Simulation summary

| formula | space group | system | theory | remark | energy of substitution [eV] |
|---|---|---|---|---|---|
| Na2NbO6Ta | R3 | nitrogen-on-oxygen substitution (site 1 of 2), 1/18 substitution | GGA-PBE | - | 5.16 |
| Al2GaInO6 | R3 | lead-on-aluminum substitution (site 2 of 2), 1/8 substitution | r²SCAN | doubtful: it includes the strain energy of another functional's geometry | 7.43 |
| PbCdSeTe | R3m | Sb substituting for Te, under +3% of biaxial strain in the (0001) plane (on the ordered crystal's own axes), 1 in 7 | PET-OMat-S (machine-learned potential) | - | 1.22 |
| rutile iridium oxide | - | chlorine-on-oxygen substitution, 1/16 substitution | SevenNet-l3i5 (machine-learned potential) | - | 2.23 |
| AsGaInSb | R3m | selenium-on-arsenic substitution, 1/7 substitution | SevenNet-0 (machine-learned potential) | - | -0.40 |
| CdHg2Te3 | P3m1 | iodine-on-tellurium substitution (next to 4 Hg), 1/12 substitution | r²SCAN | - | 0.18 |
| AgMg2GaS4 | Pmn21 | Li substituting for Ag, 1 in 4 | PET-OMAD-S (machine-learned potential) | - | -2.04 |
| BiLa4Sb | I4mm | silicon-on-antimony substitution, 1/5 substitution | PET-MAD-S 1.6 (machine-learned potential) | - | 1.35 |
| SSeSn | P3m1 | aluminum-on-tin substitution (next to 6 S), 1/8 substitution | PET-OMat-S (machine-learned potential) | doubtful: it includes the strain energy of another functional's geometry | -0.63 |
| Mo2SSe3 | P3m1 | chlorine-on-sulfur substitution, 1/4 substitution | PBE+D3(BJ) | - | 1.16 |
| palladium silicide | Fm-3m | gold-on-palladium substitution, 1/16 substitution | GGA-PBEsol | - | 1.12 |
| AlN5Sc3Y | Cm | silicon-on-nitrogen substitution (next to 4 Sc and 2 Y), 1/15 substitution | MACE-MPA-0 (machine-learned potential) | - | 5.34 |